{"formula": "P2S6Sr2", "sg": "P2_1/c, no. 14", "case": "Cl substituting for S, site 4e at 0.36 0.5 0.26, in the growth that favours it most", "xc": "r2SCAN with HSE06 band edges", "remark": "further charges may be stable", "formation energy with Fermi level in mid gap [eV]": 1.55}
{"formula": "o-zirconium(IV) nitride", "case": "N vacancy defect, site 4c at 0.01 0.25 0.77, in equilibrium with the phases into which the crystal would decompose", "xc": "r2SCAN with HSE06 band edges", "remark": "further charges may be stable", "formation energy with Fermi level in mid gap [eV]": 0.79}
{"formula": "Al4O8Ti", "sg": "C2/m, no. 12", "case": "native Al interstitial, in the growth that favours it most", "xc": "r2SCAN with HSE06 band edges", "remark": "further charges may be stable", "formation energy with Fermi level in mid gap [eV]": -2.25}
{"formula": "Ge7Si25", "sg": "P1", "case": "B on Ge's site, site 1a at 0.87 0.37 0.75, in the growth that favours it most", "xc": "r2SCAN with HSE06 band edges", "formation energy with Fermi level in mid gap [eV]": 0.62}
{"formula": "BN3Sr3", "sg": "P4/mmm, no. 123", "case": "native N interstitial, in the growth that favours it most", "xc": "r2SCAN with HSE06 band edges", "formation energy with Fermi level in mid gap [eV]": 1.36}
{"formula": "ordered Cd0.2Zn0.8Te0.8S0.2", "sg": "Imm2, no. 44", "case": "vanadium substituting for Zn, site 4d at 0 0.41 0.05, in the growth that favours it most", "xc": "r2SCAN+rVV10 with HSE06 band edges", "remark": "further charges may be stable", "formation energy with Fermi level in mid gap [eV]": 1.48}
{"formula": "rhombohedral bismuth telluride", "case": "Bi antisite on the Te site, site 6c at 0 0 0.21, in the growth that favours it most", "xc": "r2SCAN+rVV10 with HSE06 band edges", "formation energy with Fermi level in mid gap [eV]": 0.27}
{"formula": "alpha-tin selenide", "sg": "Pnma, no. 62", "case": "H interstitial defect, in the growth that favours it most", "xc": "r2SCAN+rVV10 with HSE06 band edges", "formation energy with Fermi level in mid gap [eV]": 1.57}
{"formula": "orthorhombic dicalcium silicide", "case": "N substituting for Si, in the growth that favours it most", "xc": "r2SCAN with HSE06 band edges", "formation energy with Fermi level in mid gap [eV]": 1.29}
{"formula": "AgCuHgGeS4", "sg": "I-4", "case": "Li on Hg's site, in the growth that favours it most", "xc": "r2SCAN with HSE06 band edges", "formation energy with Fermi level in mid gap [eV]": 0.40}
{"formula": "CZTS", "sg": "Pmn2_1, no. 31", "case": "Li substituting for Zn, in the growth that favours it most", "xc": "r2SCAN with HSE06 band edges", "formation energy with Fermi level in mid gap [eV]": 0.19}
{"formula": "magnesium telluride", "sg": "F-43m, no. 216", "case": "Cu substituting for Mg, in the growth that favours it most", "xc": "r2SCAN+rVV10 with HSE06 band edges", "formation energy with Fermi level in mid gap [eV]": 0.43}
{"formula": "polar orthorhombic zirconia", "case": "Al substituting for Zr, in the growth that favours it most", "xc": "r2SCAN with HSE06 band edges", "remark": "further charges may be stable", "formation energy with Fermi level in mid gap [eV]": 1.09}
{"formula": "SrP2", "sg": "P21/c", "case": "P vacancy, site 4e at 0.43 0.6 0.28, in the growth that favours it most", "xc": "r2SCAN with HSE06 band edges", "formation energy with Fermi level in mid gap [eV]": 1.10}
{"formula": "magnesium tantalate", "sg": "P4_2/mnm, no. 136", "case": "Al substituting for Mg, in the growth that favours it most", "xc": "r2SCAN with HSE06 band edges", "remark": "further charges may be stable", "formation energy with Fermi level in mid gap [eV]": -1.20}
{"formula": "ordered SiSe1.5S0.5", "sg": "Cm, no. 8", "case": "P substituting for Si, in the growth that favours it most", "xc": "r2SCAN+rVV10 with HSE06 band edges", "formation energy with Fermi level in mid gap [eV]": 1.01}
{"formula": "tetragonal dysprosium niobate", "case": "Tb substituting for Dy, in the growth that favours it most", "xc": "r2SCAN with HSE06 band edges", "remark": "further charges may be stable", "formation energy with Fermi level in mid gap [eV]": -0.01}
{"formula": "potassium hexabromoselenate", "sg": "P4/mnc, no. 128", "case": "Br vacancy defect, site 8h at 0.21 0.3 0, in equilibrium with the phases into which the crystal would decompose", "xc": "r2SCAN+rVV10 with HSE06 band edges", "formation energy with Fermi level in mid gap [eV]": 0.81}
{"formula": "stannite Cu2GeHgS4", "case": "Ge vacancy defect, in the growth that favours it most", "xc": "r2SCAN with HSE06 band edges", "remark": "further charges may be stable", "formation energy with Fermi level in mid gap [eV]": 3.00}
{"formula": "silica", "sg": "I-42d, no. 122", "case": "Li interstitial defect, in the growth that favours it most", "xc": "r2SCAN with HSE06 band edges", "remark": "further charges may be stable", "formation energy with Fermi level in mid gap [eV]": -0.09}
{"formula": "Mg2N3Nb", "sg": "C2/c, no. 15", "case": "vanadium substituting for Mg, in the growth that favours it most", "xc": "r2SCAN with HSE06 band edges", "remark": "further charges may be stable", "formation energy with Fermi level in mid gap [eV]": 0.20}
{"formula": "zincblende cadmium sulfide", "case": "Mo interstitial defect, in the growth that favours it most", "xc": "r2SCAN with HSE06 band edges", "remark": "further charges may be stable", "formation energy with Fermi level in mid gap [eV]": 2.93}
{"formula": "kesterite Ag2GeS4Zn", "case": "Sb substituting for Ge, in the growth that favours it most", "xc": "r2SCAN with HSE06 band edges", "formation energy with Fermi level in mid gap [eV]": 0.84}
{"formula": "AgIn3P2Se2", "sg": "P-4m2, no. 115", "case": "O substituting for P, in the growth that favours it most", "xc": "r2SCAN+rVV10 with HSE06 band edges", "remark": "further charges may be stable", "formation energy with Fermi level in mid gap [eV]": 2.35}
{"formula": "MgHg4S5", "sg": "I-4m2", "case": "S vacancy, site 2c at 0 0.5 0.25, in the growth that favours it most", "xc": "r2SCAN+rVV10 with HSE06 band edges", "remark": "further charges may be stable", "formation energy with Fermi level in mid gap [eV]": 0.36}
{"formula": "y-yttrium disilicate", "case": "Al substituting for Si, site 2e at 0.15 0.25 0.57, in the growth that favours it most", "xc": "r2SCAN with HSE06 band edges", "remark": "further charges may be stable", "formation energy with Fermi level in mid gap [eV]": 0.11}
{"formula": "ordered Cd0.75Zn0.25Te", "sg": "P-43m, no. 215", "case": "Zn vacancy defect, in the growth that favours it most", "xc": "r2SCAN+rVV10 with HSE06 band edges", "remark": "further charges may be stable", "formation energy with Fermi level in mid gap [eV]": 0.90}
{"formula": "Sc2Se2S", "sg": "C2/m", "case": "Fe on Sc's site, site 4g at 0 0.34 0, in the growth that favours it most", "xc": "r2SCAN with HSE06 band edges", "formation energy with Fermi level in mid gap [eV]": 0.69}
{"formula": "Hf2O5Se2Y2", "sg": "I4/mmm, no. 139", "case": "Se antisite on the O site, site 2a at 0 0 0, in the growth that favours it most", "xc": "r2SCAN with HSE06 band edges", "formation energy with Fermi level in mid gap [eV]": 1.37}
{"formula": "monazite-type bismuth arsenate", "case": "Sn substituting for Bi, in the growth that favours it most", "xc": "r2SCAN with HSE06 band edges", "formation energy with Fermi level in mid gap [eV]": 1.68}
{"formula": "ordered CdSe0.75S0.25", "sg": "Pmn2_1, no. 31", "case": "Se vacancy defect, site 2a at 0 0.16 0.62, in the growth that favours it most", "xc": "r2SCAN+rVV10 with HSE06 band edges", "remark": "further charges may be stable", "formation energy with Fermi level in mid gap [eV]": 1.21}
{"formula": "KPa(AsO4)2", "sg": "P-3m1", "case": "O vacancy, site 2d at 1/3 2/3 0.01, in the growth that favours it most", "xc": "r2SCAN with HSE06 band edges", "remark": "further charges may be stable; The perfect crystal gains by a distortion that a defect or a carrier set off in another calculation, so it is probably unstable at 0 K, and these numbers are for the undistorted form; Its formation energy is below zero at every Fermi level, so either the crystal takes up this defect in bulk, or a competing phase that would limit it isn't listed", "formation energy with Fermi level in mid gap [eV]": -0.39}